Calculated properties

gaseous AlFCl, name: chlorofluoroaluminium / binary-encounter-Bethe (BEB) theory on G0W0 levels//ωB97X-D3(BJ) (remark: not checked against measurements) / electron-impact ionization rate coefficient (Maxwellian electrons, kT = 2 eV): 1.8e-16 m³/s / electron-impact ionization rate coefficient (Maxwellian electrons, kT = 3 eV): 1.5e-15 m³/s / electron-impact ionization rate coefficient (Maxwellian electrons, kT = 5 eV): 9.8e-15 m³/s / electron-impact ionization rate coefficient (Maxwellian electrons, kT = 10 eV): 5.1e-14 m³/s
rutile (titanium(IV) oxide), Tc_Ti, charge -1, spin 1, about D2h symmetry, nucleus: O with 2 Ti at 1.94 to 1.95 Å and 1 Tc at 2.00 Å, 2.0 Å from the atom with the most spin, mean of 2 alike / hybrid DFT (HSE06) / isotropic ¹⁷O hyperfine coupling a: 3.42 MHz / axial ¹⁷O hyperfine coupling b (A∥ = a + 2b): 1.86 MHz / quadrupole coupling eQVzz/h of ¹⁷O: -2.43 MHz / field-gradient asymmetry η: 0.77 / net spin on the atom (in its Voronoi cell): 0.065 electrons / net s spin on the atom (in its PAW sphere): -0.001 electrons
bare C54-TiSi2(001), Co atom (bonded to 5 C, and to Si of the surface; one of 2 alike) of intact adsorbed dicobalt hexacarbonyl tert-butylacetylene, coverage 0.64 per nm² / r2SCAN ΔSCF on r2SCAN+rVV10 geometries (remark: its lab check passed, but had no case like this; the thin slab distorts; the surface is metastable, as it has a lower form; partly dissociated, with a bond stretched by over 18%; its calibration, in a metal, may not carry over; less sure for a transition metal in a compound) / core-level Co 2p3/2 binding energy (from the Fermi level, calibrated to one measured line): 779.25 eV
atomic H on the Mo(100) surface, the most weakly bound atom of an adsorbed layer of 10.1 H atoms/nm² (8 per cell), with the others left on the surface, most stable site / rev-vdW-DF2 / largest displacement of a host atom (in the cell, from all its H atoms together): 0.25 Å / strain energy of the host lattice (in the cell, from all its H atoms together): 0.49 eV
the aqueous cleavage of the Si-O bond of Si(OH)3-OSi(OH)2F (a cluster model of SiO2) by water, 3 further explicit waters, in pure water, associative path / r2SCAN-D4/SMD//B3LYP-D4 (remark: this method missed its lab check) / Gibbs energy barrier at 25 °C (largest rise from the reactants or any minimum reached first): 73.0 kJ/mol / log10 of the Eyring rate per bond in s⁻¹ (25 °C, in pure water): 0.0
Si3Ge (P-4m2) with Te on 0.694% of the Si sites (2.5×10²⁰ cm⁻³), ordered alloy, periodic array of neutral dopants, site beside 2 Si and 2 Ge, at the undoped r2SCAN lattice, site symmetry mm2, no spin-orbit coupling / TASK on r2SCAN geometries (remark: not checked against measurements; another form is close in energy, and other methods may prefer it; its carriers are neither clearly free nor bound) / shift of the valence band edge on doping (aligned at the host's cores): -0.026 eV / spectral weight kept by the valence band edge: 98 % / share of the valence band edge on Te: 0.6 % / shift of the conduction band edge on doping (aligned at the host's cores): -0.056 eV / spectral weight kept by the conduction band edge: 98 % / share of the conduction band edge on Te: 1.9 %
zircon (ZrSiO₄), La_Zr, charge 0, spin 1/2, about C1 symmetry, nucleus: O with 1 Si at 1.59 Å, 1 Zr at 2.13 Å and 1 La at 2.46 Å, 2.43 Å from the atom with the most spin / hybrid DFT (HSE06) (remark: the defect's images may have set the spin's place) / principal ¹⁷O hyperfine value (smallest in size): 10.3 MHz / principal ¹⁷O hyperfine value (middle in size): 10.5 MHz / principal ¹⁷O hyperfine value (largest in size): -35.8 MHz / core-polarization part of the isotropic ¹⁷O hyperfine coupling: 12.9 MHz
amorphous InGaZnO4 (cooled at 3 K/ps), Ga atom (bonded to 5 O; 2.13 Å from the defect) at an O vacancy (charge +2; the missing O was bonded to 3 Ga; nearest metals Ga at 1.6 Å, Ga at 2.1 Å, Ga at 2.7 Å, Ga at 2.7 Å and In at 3.2 Å) / DFT (r2SCAN) (remark: such values missed their lab check; a learned potential made the glass; includes a lasting rearrangement of the glass) / quadrupole coupling C_Q of ⁷¹Ga: -23.5 MHz / field-gradient asymmetry η: 0.63
amorphous Ga-Zn oxide (Ga:Zn = 5:1), O atom (bonded to 2 Ga and 1 Zn; 3.27 Å from the defect) at an O vacancy holding two H (charge 0; as two H on metals; the missing O was bonded to 3 Ga; nearest metals Ga at 1.7 Å, Ga at 1.9 Å, Ga at 2.1 Å, Zn at 2.9 Å and Ga at 3.0 Å) / DFT (r2SCAN) (remark: such values missed their lab check; a learned potential made the glass) / quadrupole coupling C_Q of ¹⁷O: 6.05 MHz / field-gradient asymmetry η: 0.28
OH-terminated amorphous SiO₂ (4.1 OH nm⁻²), band of the O-H stretch of weakly hydrogen-bonded OH bonded to Si (one mode per cell) at the reacting site after the step O-H* + O-Si(nPr)Cl2* → (O)2Si(nPr)Cl* + HCl (earlier: Si(nPr)Cl3 binds at O-H and loses Cl as HCl), 1.5 nm² surface cell / rev-vdW-DF2 (remark: not checked against measurements; one small patch, and a learned potential made the glass; the product may have lower forms) / infrared intensity (per cell, field normal to the surface): 71 km/mol
Ti(CH₃)Cl₃ + CH₃CH(CH₃)OH → Ti(CH₃CH(CH₃)O)(CH₃)Cl₂ + HCl (protonolysis, gas phase) / ωB97X-D3(BJ) / Ti-Cl distance (reacting bond in the first reactant): 2.17 Å / Ti-Cl Mayer bond order (reacting bond in the first reactant): 1.15 / Hirshfeld charge on the Ti in the first reactant: 0.45 e / H-O distance (reacting bond in the second reactant): 0.96 Å / H-O Mayer bond order (reacting bond in the second reactant): 0.98
extra Rh atom in borosilicate glass with four B to 15 Si, q = 0, average of the lowest-energy sites of the cells / DFT (r2SCAN) (remark: this method missed its lab check; the glass is a bond-switching model) / distance from Rh to its nearest atom: 2.10 Å
wurtzite AlN (P63mc), B on Al's site next to O on N's site, charge 0, spin 1/2, about Cs symmetry, nucleus: Al with 4 N at 1.87 to 1.90 Å, 4.82 Å from the atom with the most spin, mean of 2 alike / PBEsol on HSE06 geometries / quadrupole coupling eQVzz/h of ²⁷Al: 2.16 MHz / net spin on the atom (in its Voronoi cell): 0.005 electrons
SiH₃CH₃* → SiH₂CH₃* + H* over Ni-terminated δ-Ni₂Si(100) (axes b < a < c) in the presence of 13.4 Si per nm², supercell area of 1.05 nm² / RPBE//rev-vdW-DF2 (remark: the surface itself rearranges; the reactant is unbound in this method, so this means little) / activation barrier from the adsorbed reactant: 0.68 eV
c-elemental silicon, Clᵢ–S_Si complex, lowest-energy configuration for each charge state / hybrid DFT (HSE06) / relaxation volume (charge +1, Fermi level at the valence band top): 17.4 Å³ / relaxation volume (charge +1, Fermi level at the conduction band bottom): 14.5 Å³ / slope of the formation energy with tensile biaxial strain in the (001) plane (charge +1, Fermi level at the valence band top, minimum over orientations): -146 meV/% / slope of the formation energy with tensile biaxial strain in the (001) plane (charge +1, Fermi level at the valence band top, maximum over orientations): -127 meV/% / slope of the formation energy with tensile strain under uniaxial stress along [110] (charge +1, Fermi level at the valence band top, minimum over orientations): -185 meV/% / slope of the formation energy with tensile strain under uniaxial stress along [110] (charge +1, Fermi level at the valence band top, maximum over orientations): 49 meV/%
Re on Zr's site in amorphous Ru50Zr50, mean over sites / DFT (r2SCAN) (remark: a learned potential made the glass) / Bader charge of Re: -0.24 e / Bader volume of Re: 19.4 Å³ / magnetic moment of Re: 0 μB / distance from Re to its nearest atom: 2.41 Å